compound & symmetry & theory & shear modulus of elasticity [GPa] & modulus of elasticity in tension [GPa] \\
\hline
Ga$_{5}$La$_{2}$Ni$_{3}$ & Ibam, No. 72 & r²SCAN & 48 & 125 \\
SSeTb$_{2}$ & R3m, No. 160 & r²SCAN & 54 & 136 \\
BeNi$_{7}$Si$_{16}$ & Fm-3m, No. 225 & r²SCAN & 49 & 132 \\
KLi$_{6}$O$_{6}$Ta & R-3m, No. 166 & r2SCAN+rVV10 & 55 & 140 \\
RhScZn & Pnma, No. 62 & r²SCAN & 26 & 73 \\
BiCo$_{2}$O$_{6}$ & P-31m, No. 162 & GGA-PBEsol & 77 & 194 \\
CrO$_{8}$PdW$_{2}$ & Cmmm, No. 65 & r²SCAN & 90 & 237 \\
BeHgSe$_{2}$ & I-42d, No. 122 & r2SCAN+rVV10 & 29 & 76 \\
CoS$_{4}$Ti$_{2}$ & C2/m, No. 12 & r²SCAN & 60 & 146 \\
Mo$_{2}$O$_{13}$V$_{4}$ & C2/m, No. 12 & r2SCAN+U & 57 & 153 \\
Mg$_{4}$O$_{5}$V & I4/m, No. 87 & r2SCAN+rVV10 & 131 & 314 \\
CoSn2 & C2/m & r²SCAN & 47 & 120 \\
Ca$_{3}$LaPd$_{4}$ & P4/mmm, No. 123 & r²SCAN & 24 & 63 \\
Cu$_{3}$K$_{3}$P$_{2}$ & R-3m, No. 166 & r2SCAN+rVV10 & 15 & 39 \\
MgO$_{10}$V$_{4}$ & P2$_{1}$/m, No. 11 & r²SCAN & 30 & 79 \\
BiIn$_{2}$Te$_{4}$ & I4/m, No. 87 & r2SCAN+rVV10 & 14 & 33 \\